First-principles data

When hexagonal Ti4Al3 (0001) (P63/m) (6.7 Å slab) is calculated with PET-MAD-S 1.6 (machine-learned potential), the surface energy per unit area is 1.83 J m⁻².
When silver incorporated on the nickel sublattice (Ag_Ni) (next to 2 In, 8 Ni and 2 Ta) in tetragonal TaNi6In (P4/mmm) (1 out of 24) is calculated with AM05 (remark: doubtful: it includes the strain energy of another functional's geometry), the substitutional energy is 1.27 eV.
We ran DFT (PBEsol) on orthorhombic Ca4Cu3AgCo2O4S4 (C222) (remark: doubtful) and found that its magnetic moment per atom is 0.19 μ_B/atom.
We ran DFT (PBEsol) on a neutral lutetium vacancy defect (Vac_Lu) (3-fold site) in hexagonal Lu5Rh3 (P63/mcm) (simulation box of 32 atoms) and found that its average DOS within approximately ±0.4 eV of the Fermi level is 0.636 states/eV per atom.
We ran vdW-DF3-opt2 on neutral antisite tellurium on the molybdenum sublattice (Te_Mo) (next to 1 S, 3 Se and 2 Te) in monoclinic Mo4S2Se5Te (Pm) (simulation box of 24 atoms) and found that its calculated energy gap between occupied and unoccupied states is 0.196 eV.
We ran r2SCAN meta-GGA on neutral hydrogen in an interstitial position (H_i) in tetragonal La4Pt (I4/m) (simulation box of 25 atoms) and found that its average DOS within approximately ±0.4 eV of the Fermi level is 1.179 states/eV per atom.
We ran DFT (PBEsol) on selenium incorporated on the bromine sublattice (Se_Br) (site 2 of 3) in triclinic CuFeBr3I (P1) (1 out of 12) (remark: doubtful) and found that its substitutional energy is 1.40 eV.
When a neutral cerium vacancy defect (Vac_Ce) in hexagonal CeRh3B2 (P6/mmm) (simulation box of 36 atoms) is calculated with r2SCAN meta-GGA, the average DOS within approximately ±0.4 eV of the Fermi level is 0.594 states/eV per atom, the spin polarisation in the vicinity of the Fermi level is 30.01 %, the net spin magnetic moment per cell is 4.38 μB and the largest single-site spin moment (m_max) is 0.841 μB.
We ran HSEsol+SOC on rhombohedral BaPt3 (11-20) (R-3m) (9.1 Å slab) and found that its calculated Eg is 0.00 eV.
We ran optB86b-vdW on zinc incorporated on the magnesium sublattice (Zn_Mg) in tetragonal Mg2HfPd9 (P4/mmm) (1 out of 4) and found that its average DOS within approximately ±0.4 eV of the Fermi level is 0.791 states/eV per atom.
When neutral oxygen in an interstitial position (O_i) in rhombohedral La2CuSi (R3m) (simulation box of 32 atoms) is calculated with r2SCAN meta-GGA, the average DOS within approximately ±0.4 eV of the Fermi level is 0.646 states/eV per atom.
When BaNiSe2O8 (R-3) is calculated with DFT (PBEsol), the calculated largest gap near EF is 1.520 eV and the calculated energy gap between occupied and unoccupied states is 1.520 eV.
When magnesium incorporated on the aluminum sublattice (Mg_Al) in monoclinic AlSBr (C2/m) (1 out of 12) is calculated with HSE06+D3(BJ) (remark: doubtful: it includes the strain energy of another functional's geometry), the substitutional energy is 1.16 eV.
We ran r2SCAN meta-GGA on a neutral Al vacancy (next to 4 Al and 8 Mn) in Mn2AgAl3 (P4/mmm) (24-atom cell, from the pure elements) and found that its defect formation enthalpy ΔHf is 2.45 eV.
We ran PET-MAD-S 1.6 (machine-learned potential) on orthorhombic TaRuSi (0 1 0) (Pnma) (5.8 Å slab) and found that its surface energy per unit area is 3.04 J m⁻².
When Cs2K2ZnBiSb (R3m) is calculated with DFT (PBEsol), the cell volume per atom is 46.7 Å³ per atom.
We ran MACE-MPA-0 (machine-learned potential) on cubic Ba3Pd4Zn4 (0 0 1) (I-43m) (7.9 Å slab) and found that its surface energy per unit area is 0.75 J m⁻².
When tetragonal K5HBr4 (I4/mmm) is calculated with DFT (PBEsol), the shear modulus (VRH average) is 8.31 GPa, the E_Hill is 21.03 GPa, the elastic stiffness constant C11 is 25.48 GPa, the elastic stiffness constant C12 is 14.93 GPa and the elastic stiffness constant C13 is 4.66 GPa.
When rhombohedral La2Al2Se (11-20) (R-3m) (8.7 Å slab) is calculated with r2SCAN+D4, the electron work function is 3.42 eV.
We ran r2SCAN meta-GGA on the (110) surface of PtAg (P4/nmm) (3.9 Å film) (remark: doubtful) and found that its average DOS within approximately ±0.2 eV of the Fermi level is 1.019 states/eV per atom.
When phosphorus incorporated on the sulfur sublattice (P_S) (site 4 of 4) in triclinic Pt5S4Se3Te3 (P1) (1 out of 8) is calculated with r2SCAN+D3(BJ), the substitutional energy is 0.49 eV.
When vanadium incorporated on the ruthenium sublattice in L21 NbRu2Al (1 out of 16) is calculated with r2SCAN meta-GGA, the length of lattice vector a is 6.162 Å, the mean distance between the dopant and its 8 nearest neighbours is 2.689 Å and the change in cell volume per atom is 0.394 %.
When monoclinic SrYBS4 (P21/m) is calculated with HSE06 hybrid DFT, the calculated largest gap near EF is 2.634 eV and the calculated energy gap between occupied and unoccupied states is 2.634 eV.
When tetragonal YZr4Ru5 (1 0 1) (P4/mmm) (9.6 Å slab) is calculated with DFT (PBEsol), the average DOS within approximately ±0.2 eV of the Fermi level is 0.456 states/eV per atom.